First-principles data

* Mg3ZnO4 (P-6m2), +3% uniaxial strain along [11-20], other dimensions held: vdW-DF-cx strain energy Es 5.308 meV/atom, uniaxial stress (tension positive) 4.841 GPa
* cubic aluminum arsenide, +3.6% [001]/[110] shear strain: PBEsol strain energy Es 4.765 meV/atom, shear stress component 1.851 GPa
* ordered In0.5Al0.5Sb (No. 160), +0.8% strain applied along the [11-20] axis: PBEsol strain energy Es 0.412 meV/atom, uniaxial stress (tension positive) 0.517 GPa
* wurtzite gallium(III) nitride, +2.4% strain along the [1-100] axis, no transverse cell relaxation: Stillinger-Weber (force field) strain energy Es 7.153 meV/atom, uniaxial stress (tension positive) 8.314 GPa
* calcium indate (CaIn2O4) (No. 227), -2.4% (001) biaxial strain: r²SCAN+rVV10 strain energy Es 5.777 meV/atom, half-trace of the in-plane stress tensor (compression negative) -2.798 GPa
* ordered AlAs0.8Sb0.2 (No. 119), -0.5% strain applied along the [001] axis: MS1 strain energy Es 0.150 meV/atom, uniaxial stress (tension positive) -0.377 GPa
* ordered Sn0.5Si0.125Ge0.375 (No. 8), -0.5% strain applied along the [001] axis: PBEsol+D3(BJ) strain energy Es 0.184 meV/atom, uniaxial stress (tension positive) -0.454 GPa
* diboron trisulfide (B2S3) (No. 36), -0.5% strain applied along the [100] axis: r²SCAN+D3(BJ) strain energy Es 0.202 meV/atom, uniaxial stress (tension positive) -0.925 GPa
* MgCdO2 (R-3m), +2% biaxial strain in the (0001) plane: mBEEF strain energy Es 7.354 meV/atom, half-trace of the in-plane stress tensor (compression negative) 5.334 GPa
* wurtzite silicon carbide, -0.5% strain applied along the [11-20] axis: GFN1-xTB (tight binding) strain energy Es 0.313 meV/atom, uniaxial stress (tension positive) -1.772 GPa
* AlCo2Ta (No. 225), -1.5% (001) biaxial strain: SevenNet-0 (machine-learned potential) strain energy Es -0.432 meV/atom, half-trace of the in-plane stress tensor (compression negative) -0.022 GPa
* LuBa2PO6 (No. 225), +1.6% biaxial strain in (001), no Poisson relaxation: PBEsol+D3(BJ) strain energy Es 7.508 meV/atom, half-trace of the in-plane stress tensor (compression negative) 6.188 GPa
* Ga2Al2PAs3 (Fmm2), +1.5% biaxial strain in the (001) plane, other dimensions held: r2SCAN strain energy Es 5.358 meV/atom, half-trace of the in-plane stress tensor (compression negative) 2.497 GPa
* rutile ruthenium(IV) oxide, +2% (110) biaxial strain: GFN1-xTB (tight binding) strain energy Es 8.334 meV/atom, half-trace of the in-plane stress tensor (compression negative) 6.108 GPa
* Ga3AlPAs3 (R3m), +1.2% biaxial strain in the (11-20) plane: r2SCAN strain energy Es 3.323 meV/atom, half-trace of the in-plane stress tensor (compression negative) 1.974 GPa
* Al3B2As5 (R3m), -1.2% biaxial strain in the (10-10) plane: r2SCAN strain energy Es 3.593 meV/atom, half-trace of the in-plane stress tensor (compression negative) -2.542 GPa
* ZnCdSSe (No. 25), +2.4% (001) biaxial strain: r2SCAN strain energy Es 5.115 meV/atom, half-trace of the in-plane stress tensor (compression negative) 1.441 GPa
* In3Ga2P4As (Imm2), -1% biaxial strain in the (001) plane: r2SCAN strain energy Es 1.640 meV/atom, half-trace of the in-plane stress tensor (compression negative) -1.109 GPa
* SeTe2 (No. 1), -0.5% (001) biaxial strain: LDA strain energy Es 0.576 meV/atom, half-trace of the in-plane stress tensor (compression negative) -0.651 GPa
* Zn4CdSeTe4 (No. 160), +2.4% biaxial strain in (10-10), no Poisson relaxation: r²SCAN+D4 strain energy Es 11.61 meV/atom, half-trace of the in-plane stress tensor (compression negative) 2.602 GPa
* ordered Cd0.75Zn0.25O (No. 215), -0.5% (110) biaxial strain: MACE-MPA-0+D3(BJ) (machine-learned potential) strain energy Es 0.276 meV/atom, half-trace of the in-plane stress tensor (compression negative) -0.578 GPa
* AgCuSc2Se4 (I-42m), +1.5% uniaxial strain along [001]: AM05 strain energy Es 0.373 meV/atom, uniaxial stress (tension positive) 0.342 GPa
* Rb4AlGa3Si2Ge2 (Imm2), +2.4% uniaxial strain along [001], other dimensions held: PBEsol strain energy Es 5.023 meV/atom, uniaxial stress (tension positive) 2.141 GPa
* Al2AsSb (P3m1), -3.6% biaxial strain in the (10-10) plane, other dimensions held: PET-MAD-S 1.6 (machine-learned potential) strain energy Es 32.72 meV/atom, half-trace of the in-plane stress tensor (compression negative) -5.982 GPa
* SnAlTe3 (No. 162), -1% (0001) biaxial strain: r²SCAN+rVV10 strain energy Es 2.278 meV/atom, half-trace of the in-plane stress tensor (compression negative) -1.157 GPa
* Cu3TaS2Te2 (Cmm2), +1.5% uniaxial strain along [010]: PBEsol strain energy Es 1.009 meV/atom, uniaxial stress (tension positive) 0.957 GPa
* Ba2LaTaO6 (R-3), -2.4% biaxial strain in the (10-10) plane: PBEsol strain energy Es 9.004 meV/atom, half-trace of the in-plane stress tensor (compression negative) -4.287 GPa
* Si5C3Ge2 (I-4m2), +1.6% biaxial strain in the (001) plane: HISS (remark: doubtful) strain energy Es 6.881 meV/atom
* RbAg2RhF6 (R-3), +1.6% biaxial strain in the (11-20) plane: r²SCAN+D3(BJ)-ATM+SOC strain energy Es 1.025 meV/atom, half-trace of the in-plane stress tensor (compression negative) 0.630 GPa
* Bi3Al2Ga3Sb2 (No. 5), +2.4% (001) biaxial strain: BEEF-vdW strain energy Es 7.630 meV/atom, half-trace of the in-plane stress tensor (compression negative) 1.581 GPa
* Au2LiNaF8 (No. 12), +2.4% (001) biaxial strain: r2SCAN strain energy Es 3.564 meV/atom, half-trace of the in-plane stress tensor (compression negative) 1.603 GPa
* GaTiB (No. 187), -1% (0001) biaxial strain: MACE-MPA-0 (machine-learned potential) strain energy Es 4.031 meV/atom, half-trace of the in-plane stress tensor (compression negative) -5.376 GPa